First-principles data

When the zirconium antimonide Zr₅Sb₄ (P6₃/mcm) is calculated with DFT (r2SCAN), the interband imaginary permittivity ε″ at 3 eV is 14 and the interband imaginary permittivity ε″ at 5 eV is 12.